Calculated properties

CrAlP2O2N4(100) (P21/m, no. 11) by r2SCAN meta-GGA → ionisation energy 5.9 eV
SrSbO2I (Cmcm, no. 63) by r2SCAN+rVV10 → density 5.61 g/cm3, signed distance to the hull of all other phases (positive above) -76 meV/atom, E_coh per atom 4.48 eV per atom
Ni2Be2P (P3m1) by r2SCAN meta-GGA → ΔEf -0.4 eV per atom
CaLi2Si (Fm-3m, no. 225) by HSE06 hybrid DFT → calculated E_gap 0.3 eV
ZnMgP2S6 (P-31c, no. 163) by HSE06+D3 → magnetic moment per atom 0.0 μ_B/atom
PdMg3P2 (P-4m2, no. 115) by HSE06 hybrid DFT → calculated E_gap 1.0 eV
Nb3CaNa2N6 (C2/m, no. 12) by DFT (PBEsol) → cell volume per atom 12 A^3/atom
CdTlKSe3 (Cc, no. 9), temperature: 300 by r2SCAN+rVV10 → phonon thermal conductivity along the c axis at 300 K from r2SCAN Boltzmann transport calculations 0.30 W/m·K
V3Na2O7 (P-3, no. 147) by r2SCAN+U (remark: the magnetic order is undecided) → magnetic moment per atom 0.2 μ_B/atom
Ti2VC3 (P63/mmc), (10-12) surface by DFT (PBEsol) → electron work function 5.0 eV
YLa2Te3 (P-62m, no. 189) by r2SCAN meta-GGA → cell volume per atom 33 A^3/atom
Al5Mn6Si6 (I4mm, no. 107) by r2SCAN+rVV10 → maximum local moment m_max 1.92 Bohr magnetons, magnetic polarization J 0.06 T, energy advantage of parallel spin alignment over the best alternative arrangement 45 meV per magnetic atom